When off-center substitutional O at the Pt site in AlPt (P213) is calculated with PBEsol (remark: not checked against measurements), the relative formation energy of O (most stable site = 0) under extreme Pt-rich conditions, at which a native defect forms at no energy cost is 0.00 eV, the relative formation energy of O (most stable site = 0) under extreme Al-rich conditions, at which a native defect forms at no energy cost is 0.00 eV and the formation energy relative to the most stable O site, at the midpoint of the chemical potential range is 0.00 eV.
We ran r2SCAN on W at the Σ9 (221)[1-10] symmetric tilt grain boundary in bcc Mo (substituting for Mo 3.3 Å from the boundary plane, one solute atom per 0.89 nm²) (remark: this method missed its lab check) and found that its impurity segregation energy with respect to the substitutional position in bulk Mo (negative = attractive) is 0.04 eV.
When a magnesium dopant on a gallium site (Mg_Ga) in wurtzite gallium nitride (in its lowest form at each charge) is calculated with HSE06 (remark: unreliable, as a carrier is only weakly bound; not checked against measurements), the strain derivative of the formation energy in charge state 0 under tensile biaxial strain in the (001) plane is -38 meV/%, the dE_f/dε for uniaxial stress ∥ [100] (ε > 0 in tension, q = 0, min. over orientations) is -46 meV/% and the rate of change of the formation energy with uniaxial-stress tensile strain along [100], q = 0, highest value over orientations is 14 meV/%.
When Rh(CH2CHCH2)2(CH2CHCH) adsorbed on the Rh(111) surface is calculated with rev-vdW-DF2, the Bader net charge Q_ads is -0.23 e, the ΔΦ_ads at an area of 1.57 nm² per adsorbate is -0.89 eV and the wavenumber of the stiffest harmonic adsorbate mode is 3105 cm⁻¹.
We ran ωB97M-V//ωB97X-D3(BJ) on the gas-phase fragmentation of the rearranged TaF5(CO)⁺ cation to TaF4(CO)⁺ and atomic fluorine (remark: not checked against measurements) and found that its 0 K dissociation energy is 1.73 eV.
We ran r²SCAN+rVV10 on SrTiO3 (perovskite, 8 f.u. cell, 1 Ta in place of Ti, 1 N in place of O) (lowest arrangement found, stress-free, space group P1, pseudocubic axes a ≤ b ≤ c) (remark: not checked against measurements; omits the quantum motion that keeps real SrTiO3 non-polar; includes local shifts around the defects) and found that its average Ti polar off-centering along a is 0.026 Å, its mean polar displacement Δ_Ti along b is 0.032 Å and its average Ti polar off-centering along c is 0.066 Å.
When solid C6H16F4N2Si (SMILES C[N+]1(C)CC[N+](C)(C)[Si-2]1(F)(F)(F)F) (molecular crystal, space group P21, 2 formula units per primitive cell) is calculated with rev-vdW-DF2, the Si-F bond length (avg.) is 1.682 Å, the Si-N bond length (avg.) is 2.059 Å, the closest approach of fluorine and hydrogen atoms in different molecules is 2.27 Å, the closest approach of silicon and hydrogen atoms in different molecules is 3.13 Å and the closest approach of fluorine and carbon atoms in different molecules is 2.99 Å.
When OH-bearing a-Ta2O5 + 6.3 HF(ads)/nm² in a rearranged geometry (1.27 nm² cell) is calculated with r²SCAN+rVV10 (remark: a rebuilt layer, which a real surface needn't reach; one patch of a glass that a learned potential made), the mean net atomic charge (Bader) before modification, surface Ta that gains 1 added F neighbours is 3.02 e, the mean Bader charge of surface Ta bonded to 1 added F, after modification is 3.09 e, the pre-modification average Ta–O back-bond distance (bonds that remain unbroken) at surface Ta sites that bind 1 added F is 1.944 Å and the mean d(Ta–O) of intact back bonds, post-modification, surface Ta with 1 added F is 1.971 Å.
When gas-phase Ru(CO)2(PH3) fragmentation yielding Ru(CO)2 and PH3 is calculated with r²SCAN-D4//ωB97X-D3(BJ) (remark: not checked against measurements), the bond dissociation energy at 0 K is 1.44 eV.
We ran B2GP-PLYP-D3(BJ)//ωB97X-D3(BJ) on gaseous MoCp(CO) (name: carbonyl(cyclopentadienyl)molybdenum) (remark: not checked against measurements; a ground state's spin is unsure) and found that its vertical electron detachment energy of the anion is 1.31 eV.
When a Mo atom (in ClMoO2; bonded to 2 O and Cl, and to 3 O of the surface) of the adsorbed product of the step MoO2Cl2 → MoO2Cl* + Cl* on TiO2(110) (rutile, clean surface) (coverage 0.87 per nm²) is calculated with r²SCAN on r²SCAN+rVV10 geometries (remark: the product may have lower forms), the net Bader charge of the molybdenum atom in the ground state is 2.67 e.
We ran r²SCAN+rVV10 on the reaction HF(g) → F(surface) + 1/2 H2(g) on initially bare InP(110), after adsorbing 2.7 F per nm² (1.47 nm² cell) (remark: this method missed its lab check on metals; a rebuilt layer, which a real surface needn't reach) and found that its mean reaction energy between zero coverage and this coverage is -0.64 eV.
We ran r²SCAN molecular dynamics on one impact of a neutral 15 eV Ar atom on rearranged form of amorphous Si3N4 with NH2 and NH (incident along the normal, aimed at a point 0.1 Å from the middle of the widest gap between the top atoms, on a line that passes 1.87 Å from H 2.1 Å below the top and 0.54 Å from N 3.1 Å below the top, slab at 0 K, depths below the host's highest atom, negative above it) (remark: the total energy wasn't well conserved; one trajectory, not a mean; a learned potential made the glass) and found that its projectile kinetic energy at 63.9 fs is 1.05 eV, its projectile kinetic energy at 91.5 fs is 1.00 eV, its projectile kinetic energy at 172.5 fs is 2.71 eV, its projectile kinetic energy at 222 fs is 2.86 eV, its projectile kinetic energy at 272.6 fs is 2.82 eV and its projectile kinetic energy at 337.5 fs is 2.93 eV.
We ran r²SCAN+rVV10 on Mg-Hf codoped zincblende GaN with 4.17% and 4.17% of the cations replaced, respectively (stress-free, one quasi-random Ga44Mg2Hf2N48 cell) and found that its CN_eff(Ga) is 4.0, its mean bond distance of Ga to its bonded neighbours is 1.947 Å, its CN_eff(Hf) is 4.0, its mean bond distance of Hf to its bonded neighbours is 2.034 Å, its CN_eff(Mg) is 4.0 and its mean bond distance of Mg to its bonded neighbours is 2.037 Å.
We ran r²SCAN with semicore states on an In atom (bonded to 5 O at 2.08 to 2.28 Å) in amorphous InGaZnO4 (cooled at 3 K/ps) (defect-free, quenched sample 8) (remark: such values missed their lab check, which had only other elements; a learned potential made the glass) and found that its C_Q (e²qQ/h) of ¹¹⁵In is -149 MHz.
When As substitutional at the S site of freestanding single-layer 1T-ZrS2 is calculated with rev-vdW-DF2 (remark: not checked against measurements), the E_f (q = 0) vs. solid As and α-S is 2.89 eV.